Compound; Symmetry; System; Theory; Result
monoclinic Sc₃ZrO; Cm, monoclinic; neutral O vacancy (VO) (next to 5 Sc and 1 Zr), 30-atom cell; DFT (PBEsol); N(E) within ~0.4 eV of EF 1.122 states/eV per atom
trigonal Hf₄S₃Se₃Te₂; P3m1, trigonal; neutral Hf vacancy (VHf) (site 1 of 4), 36-atom cell; rev-vdW-DF2; N(E) within ~0.4 eV of EF 0.378 states/eV per atom
orthorhombic La₂CuAuIn₆; Amm2, orthorhombic; -; PBEsol+SOC; N(E) within ~0.4 eV of EF 0.349 states/eV per atom
triclinic Mo₂V₂S₇Se; P1, triclinic; Sb at the S position (Sb_S) (site 1 of 7), 1 in 14; rev-vdW-DF2; N(E) within ~0.4 eV of EF 0.546 states/eV per atom
monoclinic Zr₄Ir₄SiGe₃; Pm, monoclinic; -; DFT (PBEsol); "N(E) within ~0.4 eV of EF 0.543 states/eV per atom; G_Hill 103.1 GPa; modulus of elasticity (Hill average) 265.1 GPa; maximum phonon frequency at Γ (simulation cell) 388.6 1/cm; formation energy referenced to the Pnma phases of ZrIrGe and ZrIrSi -2.127 meV/atom; isotropic Poisson ratio (VRH) 0.286"
tetragonal SrLaRh₂N₂; P4̄m2, tetragonal; C at the N position (CN), 1 in 8; r2SCAN meta-GGA; N(E) within ~0.4 eV of EF 0.327 states/eV per atom
tetragonal LaYCu₄O₈; I4̄, tetragonal; -; DFT (PBEsol); "N(E) within ~0.4 eV of EF 0.401 states/eV per atom; degree of spin polarisation around EF 16.58 %; highest spin magnetic moment among all atomic sites 0.221 μB; formation energy referenced to the I41/a phases of LaCu₂O₄ and YCu₂O₄ 2.905 meV/atom"
HfZr3Sb2As2; P3m1; -; DFT-LDA; N(E) within ~0.4 eV of EF 0.331 states/eV per atom
A15 Mo₃Ir; -; Hf at the Mo position (HfMo), 1 in 24; HSEsol; N(E) within ~0.4 eV of EF 0.870 states/eV per atom
monoclinic Au₃InSbBi; P2₁/m, monoclinic; -; TM; N(E) within ~0.4 eV of EF 0.426 states/eV per atom
rhombohedral Sn₃Ge₁₁; R3m, rhombohedral; -; DFT-LDA; N(E) within ~0.4 eV of EF 0.077 states/eV per atom
tetragonal CaIrNiP₂; I4̄m2, tetragonal; Te at the P position (TeP), 1 in 10; DFT-LDA; N(E) within ~0.4 eV of EF 0.482 states/eV per atom
tetragonal Rb₃IrO₄; I4/mmm, tetragonal; -; DFT (PBEsol); "N(E) within ~0.4 eV of EF 0.402 states/eV per atom; degree of spin polarisation around EF 88.06 %; G_Hill 18.28 GPa; modulus of elasticity (Hill average) 46.86 GPa; elastic stiffness coefficient c11 86.64 GPa; elastic stiffness coefficient c12 40.19 GPa"
TiNbSi2As2; P4mm; Mo substituting for Ti, 1 in 4; DFT (PBEsol); N(E) within ~0.4 eV of EF 0.279 states/eV per atom
tetragonal K₂AuBr₄; P4/mmm, tetragonal; neutral Br-on-Au antisite defect (BrAu), 28-atom cell; OFR2; N(E) within ~0.4 eV of EF 0.328 states/eV per atom
tetragonal RhCo₄Ga₅; P4/mmm, tetragonal; -; r²SCAN+rVV10; "N(E) within ~0.4 eV of EF 0.427 states/eV per atom; degree of spin polarisation around EF 15.33 %; highest spin magnetic moment among all atomic sites 0.637 μB"
tetragonal Zr₂AuAl₂; P4/mbm, tetragonal; Pt at the Au position (PtAu), 1 in 8; AM05; N(E) within ~0.4 eV of EF 0.444 states/eV per atom
orthorhombic La₄AsPTe₂; Pmm2, orthorhombic; -; HSE03; "N(E) within ~0.4 eV of EF 0.329 states/eV per atom; G_Hill 36.04 GPa; modulus of elasticity (Hill average) 91.01 GPa; maximum phonon frequency at Γ (simulation cell) 252.9 1/cm; formation energy referenced to the Pmmn phases of La₂AsTe and La₂PTe 1.809 meV/atom; isotropic Poisson ratio (VRH) 0.263"
tetragonal TaNb₂C₃; P4/nmm, tetragonal; -; optB88-vdW; N(E) within ~0.4 eV of EF 0.340 states/eV per atom
trigonal LaScNi₂Ga₂; P3̄m1, trigonal; -; HSE03; N(E) within ~0.4 eV of EF 0.688 states/eV per atom
tetragonal CaTi₂Ga₄; I4/mmm, tetragonal; -; r2SCAN meta-GGA; "N(E) within ~0.4 eV of EF 0.711 states/eV per atom; G_Hill 51.61 GPa; modulus of elasticity (Hill average) 129.7 GPa; elastic stiffness coefficient c11 150.1 GPa; elastic stiffness coefficient c12 64.70 GPa; elastic stiffness coefficient c13 67.70 GPa"
Mg4La2IrCu; Amm2; neutral Mg vacancy (next to 1 Cu, 2 Ir, 5 La and 4 Mg), 24-atom cell; sX-LDA; N(E) within ~0.4 eV of EF 0.576 states/eV per atom
Pd3S; Cmcm; Sb substituting for Pd (10-fold site), 8.33% Sb; HSE06 hybrid DFT; N(E) within ~0.4 eV of EF 0.355 states/eV per atom
orthorhombic ordered Co₂Si₀.₅Ge₀.₅; Pmn2₁, orthorhombic; -; DFT-LDA; "N(E) within ~0.4 eV of EF 1.103 states/eV per atom; degree of spin polarisation around EF -6.06 %; highest spin magnetic moment among all atomic sites 0.259 μB"
La3NPBi; P21/m; -; DFT-LDA; N(E) within ~0.4 eV of EF 0.166 states/eV per atom
cubic TaRhCu₄; F4̄3m, cubic; -; r²SCAN+rVV10; N(E) within ~0.4 eV of EF 0.378 states/eV per atom
monoclinic RhNiCu₂Al₄; C2, monoclinic; -; r2SCAN meta-GGA; N(E) within ~0.4 eV of EF 0.303 states/eV per atom
cubic Zr₃Al₂O; P4₁32, cubic; Cl at the O position (ClO), 1 in 4; r2SCAN meta-GGA; N(E) within ~0.4 eV of EF 0.430 states/eV per atom
Ti2Mo8Ge3Si3; P1; neutral Ti-on-Ge antisite (next to 2 Ge and 8 Mo), 32-atom cell; DFT-LDA; N(E) within ~0.4 eV of EF 0.621 states/eV per atom
CrMo2CN2; P-6m2; -; r2SCAN meta-GGA; N(E) within ~0.4 eV of EF 0.589 states/eV per atom
trigonal Sr₃Al₂SnO₉; P3̄m1, trigonal; -; rev-vdW-DF2; N(E) within ~0.4 eV of EF 0.569 states/eV per atom
NiAl2O4; I41/amd; As substituting for Al, 1 in 8; MGGAC; "N(E) within ~0.4 eV of EF 0.225 states/eV per atom; degree of spin polarisation around EF -87.07 %; net spin magnetisation per cell 8 μB; highest spin magnetic moment among all atomic sites 1.732 μB"